Q: What does DFT-LDA give for Zr4N3 [R3m] (+1.6% biaxial strain in the (0001) plane, other dimensions held)?
A: The elastic strain energy is 11.04 meV per atom and the average in-plane stress (tensile positive) is 7.718 GPa.

Q: What does r2SCAN meta-GGA give for NiPd4In [Cmmm]?
A: The incompressibility is 166 GPa.

Task: estimate the TASK result for SbAsSe4 [P-1].
Answer: theoretical smallest direct gap 1.669 eV

Task: estimate the rVV10 result for PbRuO3 [P21/m].
Answer: atomic volume 13.6 Å^3/atom